Task: estimate the rev-vdW-DF2 result for Mo(NH)(CO)$_{2}$ adsorbed on the Mo/N-terminated (001) surface of β-Mo$_{2}$N.
Answer: shortest bond from adsorbate Mo to surface N 2.04 Å, shortest bond from adsorbate Mo to surface Mo 2.60 Å, shortest bond from adsorbate C to surface Mo 1.97 Å, shortest bond from adsorbate O to surface Mo 2.18 Å, shortest bond from adsorbate N to surface Mo 2.16 Å and longest Mo-C bond length within the adsorbate 2.22 Å